Computed values

| compound | case | functional | remark | result |
|---|---|---|---|---|
| amorphous Ga2O3 (a-Ga2O3) | O atom (of those within 4 Å) whose 1s level changes most at an O vacancy (charge +2) | r2SCAN with a full core hole | such values missed their lab check; a learned potential made the glass; some sites aren't minima in HSE06; some sites include a lasting rearrangement of the glass | average shift in the center of gravity of the O K-edge absorption spectrum relative to the same atom without the defect (16 sites) -0.11 eV; shift in the centre of gravity of the O K-edge absorption with respect to the same atom in the absence of the defect, minimum across 16 sites -0.51 eV; shift in the center of gravity of the O K-edge absorption spectrum relative to the same atom in the defect-free structure, highest value among 16 sites 0.55 eV; spread (1 s.d.) of the shift in the centre of gravity of the O K-edge absorption among 16 sites 0.31 eV |
| amorphous oxide with a metal composition of In:Ga:Zn = 4:2:3 | O atom (of those within 4 Å) whose 1s level changes most at an O vacancy (charge +2) | LAK with a full core hole on r2SCAN geometries | such values missed their lab check; a learned potential made the glass; some sites aren't minima in HSE06; some sites include a lasting rearrangement of the glass | average shift in the center of gravity of the O K-edge absorption spectrum relative to the same atom without the defect (16 sites) -0.11 eV; shift in the centre of gravity of the O K-edge absorption with respect to the same atom in the absence of the defect, minimum across 16 sites -0.54 eV; shift in the center of gravity of the O K-edge absorption spectrum relative to the same atom in the defect-free structure, highest value among 16 sites 0.37 eV; spread (1 s.d.) of the shift in the centre of gravity of the O K-edge absorption among 16 sites 0.20 eV |
| amorphous ternary oxide containing indium and gallium in a mole ratio of 1 to 1 | O atom (of those within 4 Å) whose 1s level changes most at an O vacancy (charge +2) | LAK with a full core hole on r2SCAN geometries | such values missed their lab check; a learned potential made the glass; some sites include a lasting rearrangement of the glass | average shift in the center of gravity of the O K-edge absorption spectrum relative to the same atom without the defect (16 sites) -0.02 eV; shift in the centre of gravity of the O K-edge absorption with respect to the same atom in the absence of the defect, minimum across 16 sites -0.57 eV; shift in the center of gravity of the O K-edge absorption spectrum relative to the same atom in the defect-free structure, highest value among 16 sites 0.59 eV; spread (1 s.d.) of the shift in the centre of gravity of the O K-edge absorption among 16 sites 0.32 eV; average shift in the center of gravity of the O K-edge absorption relative to the same atom without the defect (4 sites with 2 In and 1 Ga nearest neighbors) 0.01 eV; average shift in the center of gravity of the O K-edge absorption relative to the same atom without the defect (6 sites with 1 In and 2 Ga nearest neighbors) 0.11 eV |
| amorphous InGaZnO4 with a low mass density of 4.75 g cm⁻³ | O atom (of those within 4 Å) whose 1s level changes most at an O vacancy (charge +2) | r2SCAN with half a core hole | such values missed their lab check; a learned potential made the glass; some sites include a lasting rearrangement of the glass | average shift in the center of gravity of the O K-edge absorption spectrum relative to the same atom without the defect (15 sites) -0.11 eV; shift in the centre of gravity of the O K-edge absorption with respect to the same atom in the absence of the defect, minimum across 15 sites -0.41 eV; shift in the center of gravity of the O K-edge absorption spectrum relative to the same atom in the defect-free structure, highest value among 15 sites 0.35 eV; spread (1 s.d.) of the shift in the centre of gravity of the O K-edge absorption among 15 sites 0.21 eV |
| amorphous oxide with a metal composition of In:Ga:Zn = 1:3:6 | O atom (of those within 4 Å) whose 1s level changes most at an O vacancy (charge 0) | r2SCAN with half a core hole | such values missed their lab check; a learned potential made the glass; some sites may ionize in a larger cell; some sites include a lasting rearrangement of the glass | average shift in the center of gravity of the O K-edge absorption spectrum relative to the same atom without the defect (17 sites) -0.11 eV; shift in the centre of gravity of the O K-edge absorption with respect to the same atom in the absence of the defect, minimum across 17 sites -0.34 eV; shift in the center of gravity of the O K-edge absorption spectrum relative to the same atom in the defect-free structure, highest value among 17 sites 0.15 eV; spread (1 s.d.) of the shift in the centre of gravity of the O K-edge absorption among 17 sites 0.15 eV; average shift in the center of gravity of the O K-edge absorption relative to the same atom without the defect (3 sites with 2 Ga and 1 Zn nearest neighbors) -0.05 eV; average shift in the center of gravity of the O K-edge absorption relative to the same atom without the defect (6 sites with 1 Ga and 3 Zn nearest neighbors) -0.16 eV |
| amorphous oxide with a metal composition of In:Ga:Zn = 5:1:6 | O atom (of those within 4 Å) whose 1s level changes most at an O vacancy (charge 0) | r2SCAN with half a core hole | such values missed their lab check; a learned potential made the glass; some sites may ionize in a larger cell; some sites include a lasting rearrangement of the glass | average shift in the center of gravity of the O K-edge absorption spectrum relative to the same atom without the defect (15 sites) -0.05 eV; shift in the centre of gravity of the O K-edge absorption with respect to the same atom in the absence of the defect, minimum across 15 sites -0.41 eV; shift in the center of gravity of the O K-edge absorption spectrum relative to the same atom in the defect-free structure, highest value among 15 sites 0.29 eV; spread (1 s.d.) of the shift in the centre of gravity of the O K-edge absorption among 15 sites 0.19 eV |